## Sc$_2$IrAl$_3$ (space group R$\bar{3}$m)
r2SCAN meta-GGA results
formation energy from the elements: -0.81 eV per atom

## Rb$_2$TaPo$_3$O$_{12}$ (space group R$\bar{3}$m)
r2SCAN meta-GGA results
formation energy from the elements: -1.43 eV per atom